Computed values

Within DFT-LDA, laurite (RuS2) (initial structure: P1) (remark: doubtful: it includes the strain energy of another functional's geometry) is found to have a ΔE relative to the pyrite structure of 0.050 meV per atom. hexagonal ZnSe2 (zinc selenide) (P63/mmc) was studied in DFT-LDA, where its ΔE relative to the pyrite structure equals 263.6 meV per atom.